Calculated properties

Task: estimate the HSE06 result for C on O's site next to Mg on Hf's site in monoclinic HfO2 (P21/c) (charge +1, spin 1/2, on the O site with 3 Hf at a mean 2.08 Å, about C1 symmetry, nucleus: Mg with 6 O at 1.97 to 2.46 Å and 1 C at 2.16 Å, part of the defect, 2.16 Å from the atom with the most spin) (remark: the isotropic part lacks core polarization).
Answer: isotropic ²⁵Mg hyperfine coupling a -14.5 MHz and axial ²⁵Mg hyperfine coupling b (A∥ = a + 2b) -1.88 MHz